DFT results

1. Al1 Ga1 O6 Sc2 (Cm, monoclinic), 4 GPa: DFT-PBEsol distance from scandium to the furthest atom in its first coordination sphere 2.213 Å, volume change -2.420 %
2. O6 Pb2 Sc1 Ta1 (Amm2, orthorhombic), biaxially strained by +1.2% in the (010) plane: DFT-PBEsol distance from scandium to the furthest atom in its first coordination sphere 2.163 Å, strain along the (010) plane normal -0.788 %
3. In1 N8 Sc6 Y1 (C2/m, monoclinic), 12 GPa: DFT-PBE distance from scandium to the furthest atom in its first coordination sphere 2.284 Å, volume change -5.549 %
4. ScNbGe2 (Pmn21): DFT-PBE distance from scandium to the furthest atom in its first coordination sphere 3.074 Å
5. Ge1 Sc1 (Cmcm, orthorhombic), biaxially strained by +0.5% in the (100) plane: DFT-PBEsol distance from scandium to the furthest atom in its first coordination sphere 3.017 Å, strain along the (100) plane normal -0.358 %
6. Sc5AlN6 (C2/m), +1.5% uniaxial strain along [100]: DFT-r2SCAN distance from scandium to the furthest atom in its first coordination sphere 2.288 Å, average lateral strain -0.262 %
7. Al1 In1 N3 Sc1 (Imm2, orthorhombic), uniaxial [100] strain of -1.5%: DFT-PBE distance from scandium to the furthest atom in its first coordination sphere 2.311 Å, average lateral strain 0.342 %
8. Al1 Ga1 N4 Sc2 (Imm2, orthorhombic), uniaxial [010] strain of +1.5%: DFT-PBEsol distance from scandium to the furthest atom in its first coordination sphere 2.275 Å, average lateral strain -0.369 %
9. Nb1 O6 Pb2 Sc1 (Pmm2, orthorhombic), biaxially strained by -1.5% in the (010) plane: DFT-PBE distance from scandium to the furthest atom in its first coordination sphere 2.175 Å, strain along the (010) plane normal 1.082 %
10. In1 O3 Sc1 (C2/m, monoclinic), biaxially strained by +2% in the (010) plane: DFT-PBE distance from scandium to the furthest atom in its first coordination sphere 2.311 Å, strain along the (010) plane normal -1.225 %
11. O7 Sc1 Si2 Y1 (C2, monoclinic), biaxially strained by -1.5% in the (001) plane: DFT-PBE distance from scandium to the furthest atom in its first coordination sphere 2.168 Å, strain along the (001) plane normal 1.568 %
12. La1 O3 Sc1 (C2/m, monoclinic), biaxially strained by -1.5% in the (100) plane: DFT-r2SCAN distance from scandium to the furthest atom in its first coordination sphere 2.227 Å, strain along the (100) plane normal 1.425 %
13. Sc2ZrAs2Se2 (Pmmm): DFT (LDA) distance from scandium to the furthest atom in its first coordination sphere 2.654 Å
14. Al1 Ga1 O8 Sc2 Si1 (Cm, monoclinic), biaxially strained by +2% in the (010) plane: DFT-PBEsol distance from scandium to the furthest atom in its first coordination sphere 2.077 Å, strain along the (010) plane normal -0.995 %
15. NaLaScNbO6 (C2/m), +1% uniaxial strain along [100]: DFT-r2SCAN distance from scandium to the furthest atom in its first coordination sphere 2.122 Å, average lateral strain -0.213 %
16. La2ScAl3O9 (Cmmm), at 4 GPa: DFT-PBE distance from scandium to the furthest atom in its first coordination sphere 2.651 Å, volume change -1.955 %